Simulation summary

[r2SCAN meta-GGA] LaNiB₄ (I4/mmm, No. 139): average Bader volume per La atom = 18.0 Å3, average Bader volume per Ni atom = 11.8 Å3, average Bader volume per B atom = 8.9 Å3